Calculated properties

Formula; Space group; System; Method; Result
lanthanum platinum oxide La4PtO7; C2/m; -; HSE06; computed E_g 2.09 eV
Sc2Pd3In intermetallic; P-3m1; -; r²SCAN; average interband contribution to Im(ε) in the 800–2500 nm range 35
Y2AsP; P4/mmm; -; r²SCAN; "ε_2 at 0.5 eV excluding the intraband (Drude) term 0.94; ε_2 at 0.75 eV excluding the intraband (Drude) term 0.52; ε_2 at 1 eV excluding the intraband (Drude) term 6.3; ε_2 at 1.25 eV excluding the intraband (Drude) term 10; ε_2 at 1.5 eV excluding the intraband (Drude) term 12; ε_2 at 2 eV excluding the intraband (Drude) term 10"
strontium platinum bromide Sr2PtBr; P21/m; -; r2SCAN+rVV10; "ε_2 at 3 eV excluding the intraband (Drude) term 4.6; ε_2 at 5 eV excluding the intraband (Drude) term 3.5"
GeV4Se8; I-4m2; -; HSE06; computed E_g 0.00 eV
CdTeO3; P21/c; -; r²SCAN; "4d orbital population per Cd atom (occupied states) 9.9; cadmium 4d band centre (filled states only, valence band top at zero) -6.48 eV; 5s orbital population per Te atom (occupied states) 1.3; tellurium 5s band centre (filled states only, valence band top at zero) -8.13 eV; 5p orbital population per Te atom (occupied states) 1.9; tellurium 5p band centre (filled states only, valence band top at zero) -4.04 eV"
CaLaIr4 intermetallic; F-43m; Mössbauer hyperfine parameters of 193Ir; r²SCAN; Ir Mössbauer isomer shift with respect to iridium metal 1.19 mm/s
Ge2SbS3; P21/m; -; HSE06; computed energy gap including spin-orbit interaction 0.00 eV
C10H12O4S; P21; -; r2SCAN+rVV10; "B/G 1.83; P-wave velocity V_P 3.70 km s⁻¹; transverse sound velocity 2.08 km s⁻¹; Debye-averaged speed of sound 2.31 km s⁻¹; Debye temp. 327 K; glass limit of κ_lat 0.98 W/mK"
TiRh5In4 intermetallic; P4/mmm; -; r²SCAN; "optical reflectivity R at 450 nm 45 %; optical reflectivity R at 550 nm 46 %; optical reflectivity R at 633 nm 48 %; optical reflectivity R at 650 nm 48 %"
Y4Ga2Ge5; P2/m; -; r²SCAN; "EFG tensor eigenvalue V_zz for Ga 3.12 ×10²¹ V/m²; quadrupole asymmetry parameter for gallium 0.65; magnitude of e²qQ/h at the Ga site 12.9 MHz; Ga NQR frequency ν_NQR (highest line) 6.88 MHz"
manganese vanadium germanide Mn2VGe; Fm-3m; -; r²SCAN; "optical reflectivity R at 450 nm 50 %; optical reflectivity R at 550 nm 53 %; optical reflectivity R at 633 nm 56 %; optical reflectivity R at 650 nm 56 %"
La2CuIn intermetallic; Fm-3m; -; r²SCAN; "5s orbital population per In atom (occupied states) 1.2; E_F-referenced center of mass of the occupied In 5s partial DOS -5.41 eV; 5p orbital population per In atom (occupied states) 2.3; E_F-referenced center of mass of the occupied In 5p partial DOS -1.26 eV"
LaCu9Sn4; I4/mcm; -; r²SCAN; "ħω_p 2.69 eV; Fermi-surface rms average of v_F 4.50 ×10⁵ m/s; figure of merit ρ_0λ 33.7 ×10⁻¹⁶ Ω m²; minimum plasma frequency 2.58 eV; maximum plasma frequency 2.90 eV; ρ × λ (best axis) 29.5 ×10⁻¹⁶ Ω m²"
Ag3Sc2GeSe6; C2/m; -; r²SCAN; "ε_2 at 0.5 eV excluding the intraband (Drude) term 5.7; ε_2 at 0.75 eV excluding the intraband (Drude) term 9.2; ε_2 at 1 eV excluding the intraband (Drude) term 7.1; ε_2 at 1.25 eV excluding the intraband (Drude) term 5.5; ε_2 at 1.5 eV excluding the intraband (Drude) term 4.1; ε_2 at 2 eV excluding the intraband (Drude) term 5.8"
Zr5Ru4Au; P4/mmm; -; r²SCAN; "ε_2 at 0.5 eV excluding the intraband (Drude) term 56; ε_2 at 0.75 eV excluding the intraband (Drude) term 52; ε_2 at 1 eV excluding the intraband (Drude) term 37; ε_2 at 1.25 eV excluding the intraband (Drude) term 32; ε_2 at 1.5 eV excluding the intraband (Drude) term 26; ε_2 at 2 eV excluding the intraband (Drude) term 20"